Calculated properties

Crystal	Symmetry	Method	Density of states within about 0.2 eV of the Fermi level [states/eV per atom]
TaW4Ti	#35	vdW-DF	0.864